tetragonal ditantalum silicide (space group I4/mcm, #140), substitutional Ni on the Si site (Ni_Si), 1 of 8 replaced by PET-OMat-S (machine-learned potential) -> substitution energy 0.8 eV
monoclinic sodium cuprate(III) (space group C2/m, #12), substitutional Zn on the Cu site (Zn_Cu), 1 of 6 replaced by PET-MAD-S 1.6+D3(BJ) (machine-learned potential) -> substitution energy -0.5 eV
GeSi4C4Sn (space group Cm), In substituting for Si (site 1 of 4), 1 in 12 by GGA-PBE -> substitution energy 1.4 eV
rhombohedral YTaC₂ (space group R-3m, #166), substitutional Nb on the Ta site (Nb_Ta), 1 of 7 replaced by PET-OMAD-S (machine-learned potential) -> substitution energy 0.3 eV